Simulation summary

## cubic B3 O6 Zn2 in I-43m, element: Zn, temperature: 1200, vacancies: 2
PET-MAD, by classical dynamics results
remark: an upper limit
log₁₀ D$_{tr}$ of Zn (or upper bound) at 1200 K for a vacancy fraction of 2% on its sublattice (universal-potential MD): -7.53 cm²/s
log₁₀ Zn-ion conductivity (or upper bound) at 1200 K with 2% Zn vacancies from MD with a universal interatomic potential: -2.45 S/cm